## Ru3AuAl4 (Pmmm)
DFT-HSE06 results
remark: doubtful: it includes the strain energy of another functional's geometry
ΔEf: -0.85 eV/atom

## BeZnTe2 (Pmc21)
DFT-HSE06 results
ΔEf: -0.53 eV/atom

## In5AlSb3As3 (P3m1)
SCAN results
remark: doubtful: it includes the strain energy of another functional's geometry
ΔEf: -0.24 eV/atom

## Al3Cu2Ca (P6/mmm)
DFT-PBEsol results
ΔEf: -0.33 eV/atom

## Zn3Pt2Ca (P6/mmm)
DFT-HSE06 results
ΔEf: -0.73 eV/atom

## Zn4CdS2Te3 (Cm)
DFT-r2SCAN results
ΔEf: -0.68 eV/atom

## Zn2IrCd (I-4m2)
DFT-HSE06 results
remark: doubtful: it includes the strain energy of another functional's geometry
ΔEf: -0.12 eV/atom

## PdMgSrGe2 (I-4m2)
TM results
ΔEf: -0.61 eV/atom

## Ir2TaTi3 (Cmmm)
r2SCAN+rVV10+SOC results
ΔEf: -0.70 eV/atom

## FeRh3Al2 (P4/mmm)
DFT-PBEsol results
ΔEf: -0.73 eV/atom

## Zr4SiC2P (P-6m2)
MS-PBEl results
ΔEf: -0.97 eV/atom

## Ca3BaH4N4 (I4mm)
DFT-PBEsol results
ΔEf: -0.75 eV/atom